Simulation summary

1. elementary step *SiH₃OC(CH₃)(CHC(CH₃)(O)) → *SiH₂OC(CH₃)(CHC(CH₃)(O)) + *H over Ru/Si-terminated RuSi(110) (CsCl type): r²SCAN+rVV10//rev-vdW-DF2 (remark: not checked against measurements; a lower, chelated state may have been missed) ΔE_rxn (species adsorbed separately) -0.12 eV
2. rock-salt MgO with 2 Sr for Mg in 16 formula units, one quasi-random cell, stress-free, space group Fmmm, pseudocubic axes a ≤ b ≤ c, single domain at 0 K and fixed strain: DFT (LDA) (remark: the same calculation in r2SCAN+rVV10 missed its lab check; r2SCAN+rVV10 misses the rise in permittivity seen in real (Be,Mg)O films) avg. static dielectric constant κ 16.6, ε_s along a 15.6, static permittivity ε_b 15.6, ε_c(0) 18.5
3. Al₈Mo₃ [C2/m, monoclinic], 0.2 at.% excess Mo, monoclinic angle β = 101°: RPBE + transition-state theory with r²SCAN vibrations (remark: the same calculation in r2SCAN missed its lab check on diffusion in compounds; a lower path may exist) Arrhenius activation energy of the c-axis mass-transport diffusion coefficient of Al (not the tracer coefficient) at 300 °C 2.51 eV, base-10 logarithm of the net-transport diffusion coefficient of aluminum along [001], as distinct from its tracer value, in cm²/s at 100 °C -36.9, base-10 logarithm of the net-transport diffusion coefficient of aluminum along [001], as distinct from its tracer value, in cm²/s at 300 °C -25.1, base-10 logarithm of the net-transport diffusion coefficient of aluminum along [001], as distinct from its tracer value, in cm²/s at 400 °C -21.8
4. the reaction Mo(cyclo[CCHCHCHCH])(CH2CHCH2)(CO)2* → Mo(CH2CHCH2)(CO)2* + cyclo[CCHCHCHCH]* on Mo(110): optB88-vdW//rev-vdW-DF2 (remark: the same calculation in rev-vdW-DF2 missed its lab check) energy barrier for the surface reaction from the adsorbed initial state 0.35 eV
5. hydrogenated amorphous silicon carbonitride (SiCN:H) with 39% H (modelled as Si36N22C28H54), reaction Si-H + CH3OH → Si-OCH3 + H2 of one molecule with one Si-H bond, at one 1.5 Å bond picked for a low transition state, with the attacked Si bonded to 2 H, 1 N and 1 C, and the leaving H to 1 Si: r²SCAN+rVV10 (remark: barely checked against measurements; the glass is a bond-switching model; probably about 0.2 eV too low, to judge by coupled cluster on molecules) barrier height ΔE‡ relative to the infinitely separated molecule and glass 0.87 eV, reaction barrier measured from the molecule's most stable state beside the bond 1.47 eV
6. Ta₅As₄ [I4/m, tetragonal], DFT-r2SCAN optimised crystal structure: DFT-PBEsol resistivity–mean free path product for transport along a, constant-λ approximation 38.2 ×10⁻¹⁶ Ω m², c-axis ρ₀λ figure of merit in the constant-mean-free-path approximation 19.5 ×10⁻¹⁶ Ω m², ρ×λ figure of merit (constant mean free path, from the isotropic average of the conductivity tensor) 28.9 ×10⁻¹⁶ Ω m²
7. cyclo[C(CC)CHCHC(CO)CHCH]* → cyclo[C(CC)CHCHCCHCH]* + CO* on the Ru(101̄1) surface: r²SCAN+rVV10//rev-vdW-DF2 (remark: the same calculation in rev-vdW-DF2 missed its lab check) energy barrier for the surface reaction from the adsorbed initial state 1.02 eV
8. the reaction IrH(PF3)4(g) + 2 SiH3Cl(g) → IrSi(s) + 4 PF3(g) + SiCl2(g) + 7/2 H2(g): ωB97M(2) with measured sublimation enthalpies and rev-vdW-DF2's formation energy of the solid (remark: the same calculation in ωB97M-V missed its lab check) enthalpy of reaction at 298 K 3.02 eV
9. rutile stannic oxide [P4₂/mnm, tetragonal], C_Sn, atoms exchanged with reservoirs of the pure elements: DFT-HSE06 (remark: not checked against measurements) defect formation energy at mid-gap 5.30 eV, thermodynamically stable charge state at E_F = E_VBM + E_g/2 0.00 e, defect formation energy at the valence band maximum (q = +1) 4.14 eV, defect formation energy at the valence band maximum (q = 0) 5.30 eV
10. a-HfO₂ with an OH site density of 6.7 sites/nm², reaction [C5H7O2]* + HfI4 → I* + [C5H7O2]HfI3* at a full inhibitor layer of acetylacetone (enol) (bound by Hacac + OH* → C5H7O2* + H2O; 3.3 per nm²), less one molecule per cell,, 1.19 nm² supercell: ωB97M-V//r²SCAN+rVV10 (remark: not checked against measurements; one patch of a glass that a learned potential made) E(adsorbed products) − E(separated reactants) -0.20 eV
11. bare TiC(100) with adsorbed AlMe2Cl, adsorbed without dissociation, 0.82/nm²: rev-vdW-DF2 (remark: the same calculation in r2SCAN+rVV10 missed its lab check; counts from the monomer, though the vapour can be largely dimers) binding energy to the surface (negative if bound) -1.85 eV
12. W_Ta substitutional defect in amorphous Ta₅₀C₂₅N₂₅, sample mean, one value per site: DFT-r2SCAN (remark: a learned potential made the glass) atoms-in-molecules (AIM) charge on W 1.06 e, V_B(W) 14.8 Å^3, W magnetic moment 0.0 Bohr magnetons, minimum interatomic distance to W 2.08 Å
13. otherwise H-covered Si(001)-2×1 with rebonded SB steps, reaction H2O(g) → OH* + H* (dissociative adsorption) at the two atoms of the upper terrace's last dimer (bare Si and bare Si), 4.73 nm² cell: rev-vdW-DF2//r²SCAN+rVV10 (remark: not checked against measurements) binding energy before reaction (negative if bound) -0.59 eV, ΔE_rxn from the separated reactants to the product -2.47 eV
14. C2/m β-Ga₂O₃ with 1.67% H substitution on the O sublattice (9.5×10²⁰ dopants/cm³), periodic array of neutral dopants, site beside 3 Ga (1 of them tetrahedral), at the undoped r2SCAN lattice, site symmetry m: DFT-r2SCAN (remark: not checked against measurements; another form is close in energy, and other methods may prefer it) shift of the Fermi level relative to the conduction band edge due to spin-orbit coupling (rigid-band undoped host, same electron count) 0.000 eV
15. freestanding ZrO₂ membrane with (010) faces and 6 cation layers, derived from the polar oIII polymorph (Pca2_1), bulk P along [001], 2 surface oxygen per face per 27 Å² cell replaced, each by 2 fluorine atoms: r²SCAN+rVV10 (remark: not checked against measurements; it may have no barrier to the lower form; only metastable) mean bond length of F bound to 1 cation (at the face with the higher vacuum level) 1.88 Å, mean Bader charge of F bound to 1 cation (at the face with the higher vacuum level) -0.65 e, mean bond distance from F to its 2 nearest-neighbor cations at the surface where the vacuum level is higher 2.14 Å, average Bader charge of 2-fold cation-coordinated fluorine at the higher-vacuum-level surface -0.75 e, mean bond distance from O to its 4 nearest-neighbor cations at the surface where the vacuum level is higher 2.18 Å, average Bader charge of 4-fold cation-coordinated oxygen at the higher-vacuum-level surface -1.35 e
16. H-passivated Si₀.₅Ge₀.₅(100)-2×1 (1 H/dimer atom) at an added O coverage of 3.3 atoms nm⁻², removal of one surface atom as SiO(g), 1.23 nm² surface cell: rev-vdW-DF2//r²SCAN+rVV10 (remark: not checked against measurements; a rebuilt layer, which a real surface needn't reach; an upper bound; one random arrangement of the alloy) energy required for removal at the least strongly held site found, any ligands being taken from the surface 3.51 eV